DFT-r2SCAN predicts that InAl2P2Sb in Cm has a lowest q = 0 optical phonon frequency ν_opt (minus sign if imaginary) of 71.84 cm^-1, a direction-averaged lattice contribution to the thermal conductivity at 300 K of 22.14 W/(m·K) and a lattice thermal conductivity (κxx + κyy + κzz)/3 at 300 K with one isotope per element of 22.30 W/(m·K).

DFT-PBEsol gives VSi2 in No. 63 (lattice fixed to that of TiSi2) a lowest q = 0 optical phonon frequency ν_opt (minus sign if imaginary) of 127.6 cm^-1.

PET-OMat-S (machine-learned potential) gives TiPdSi2 in Pmn21 a lowest q = 0 optical phonon frequency ν_opt (minus sign if imaginary) of 100.0 cm^-1.

Measurements on unstrained MgSe (phase not stated) find a refractive index of 2.48 (at 589 nm). Measurements on unstrained MgSe (rock-salt, Fm-3m) find an electronic permittivity of 5.95. DFT-PBEsol predicts that wurtzite MgSe (biaxial ε∥ = -0.75%, (11-20) plane) has a lowest q = 0 optical phonon frequency ν_opt (minus sign if imaginary) of 53.28 cm^-1, a ⟨ε∞⟩ of 4.757 and an isotropically averaged refractive index n(λ → ∞) of 2.181.

optPBE-vdW gives K2PtAs2 in No. 63 a lowest q = 0 optical phonon frequency ν_opt (minus sign if imaginary) of 13.36 cm^-1.

DFT-r2SCAN gives LuZnPO in No. 166 a lowest q = 0 optical phonon frequency ν_opt (minus sign if imaginary) of 80.95 cm^-1, a ⟨ε∞⟩ of 7.779 and an isotropically averaged refractive index n(λ → ∞) of 2.789.

DFT-PBEsol gives TaP in No. 109 (under uniaxial strain of -3.6% in the [001] direction, other dimensions fixed) a lowest q = 0 optical phonon frequency ν_opt (minus sign if imaginary) of 151.2 cm^-1.

MACE-MPA-0 (machine-learned potential) gives NaKSe in No. 166 a lowest q = 0 optical phonon frequency ν_opt (minus sign if imaginary) of -113.6 cm^-1.

DFT-PBEsol gives Sr2Bi2O2Te3 in No. 12 a lowest q = 0 optical phonon frequency ν_opt (minus sign if imaginary) of 46.23 cm^-1.

DFT-HSE06 predicts that Ta2W2Cu in No. 139 has a lowest q = 0 optical phonon frequency ν_opt (minus sign if imaginary) of 99.98 cm^-1.

DFT-r2SCAN predicts that RbK2P in No. 225 has a lowest q = 0 optical phonon frequency ν_opt (minus sign if imaginary) of 74.00 cm^-1, a ⟨ε∞⟩ of 5.388, an isotropically averaged refractive index n(λ → ∞) of 2.321 and a birefringence n∥ − n⊥ relative to the optic axis of 0.000.

CHGNet 0.3.0 (machine-learned potential) gives LaYRu2Co2B4 in C222 (+0.75% uniaxial strain along [100]) a lowest q = 0 optical phonon frequency ν_opt (minus sign if imaginary) of 41.51 cm^-1.

rVV10 predicts that B2Cl3I3 in No. 6 has a lowest q = 0 optical phonon frequency ν_opt (minus sign if imaginary) of 24.17 cm^-1.

DFT-PBEsol predicts that AlFeB2O6 in No. 148 (remark: not the ground state) has a lowest q = 0 optical phonon frequency ν_opt (minus sign if imaginary) of 221.5 cm^-1.

DFT-PBEsol predicts that La4Ti3O12 in No. 148 (biaxial ε∥ = +2.4%, (11-20) plane) has a lowest q = 0 optical phonon frequency ν_opt (minus sign if imaginary) of 56.43 cm^-1, a ⟨ε∞⟩ of 6.052 and an isotropically averaged refractive index n(λ → ∞) of 2.460.

DFT-PBEsol predicts that Li2TlGaTe4 in No. 82 ([001] axis strained uniaxially by -2%) has a lowest q = 0 optical phonon frequency ν_opt (minus sign if imaginary) of 34.59 cm^-1.